crystal & symmetry & case & method & remark & result \\
\hline
SnPtS4 & P3m1 & -1% biaxial strain in the (0001) plane & r2SCAN+rVV10 & - & calculated minimum direct energy gap 1.799 eV \\
Pb5HgS6 & C2/m, No. 12 & - & HSE & - & electron effective mass m* 0.22 m_e \\
AgNi7 & R-3m, No. 166 & - & SevenNet-l3i5 (machine-learned potential) & without LO-TO splitting & top zone-centre optical mode 302 cm^-1 \\
Ba2HgSbBi & Cmc21, No. 36 & under biaxial strain of +0.75% in the (001) plane & r²SCAN & - & unit-cell parameter a 5.024 Å; unit-cell parameter b 18.84 Å; unit-cell edge length c 8.310 Å; theoretical density 6.807 g/cc; mean nearest-neighbor separation 3.220 Å; shortest Ba–neighbor distance in the first coordination shell 3.458 Å \\
Ti3TaC3 & Cmcm, No. 63 & (010)-plane biaxial strain: +1.6%, cell clamped out of plane & HSEsol+SOC & - & DOS near EF (about ±0.4 eV) 0.302 states/eV per atom \\
CrAu5As & P4/mmm & - & WC & not the ground state; doubtful: it includes the strain energy of another functional's geometry & heat of formation 0.15 eV per atom \\
VSn2Pt2S10 & P-3m1 & - & TASK & - & calculated bandgap energy 0.00 eV \\
MnPtNi2 & P4/mmm, No. 123 & - & PET-OMat-S (machine-learned potential) & - & bulk modulus K 166 GPa \\